Computed values

NaMn5Al4Si5O20(AsO4) (space group I-4c2)
functional: r2SCAN+U
energy relative to competing phases: 6 meV atom⁻¹

Sr7Bi2Sn23O32 (space group P1)
functional: HSE06
remark: with spin-orbit coupling
energy relative to competing phases: 132 meV atom⁻¹

KW5ReAsTe7 (space group P1)
functional: r2SCAN
energy relative to competing phases: 93 meV atom⁻¹
cohesive energy per atom: 4.63 eV atom⁻¹
DOS(E$_F$): 0.39 per eV per atom

Ba$_2$Ca(BO$_3$)$_2$ (space group C2/m, No. 12)
functional: r2SCAN
energy relative to competing phases: -35 meV atom⁻¹

SrAu$_2$F$_8$ (space group P2/c, No. 13)
functional: r2SCAN+rVV10
energy relative to competing phases: 23 meV atom⁻¹

Lu$_2$ScSiC (space group Cmcm, No. 63)
functional: r2SCAN
energy relative to competing phases: 50 meV atom⁻¹
DOS(E$_F$): 0.39 per eV per atom

Tl2Se (space group P63/mmc)
functional: r2SCAN+rVV10
energy relative to competing phases: 17 meV atom⁻¹
DOS(E$_F$): 0.04 per eV per atom

Ca2LaHf6N9 (space group P-31m)
functional: r2SCAN
energy relative to competing phases: 26 meV atom⁻¹
DOS(E$_F$): 0.22 per eV per atom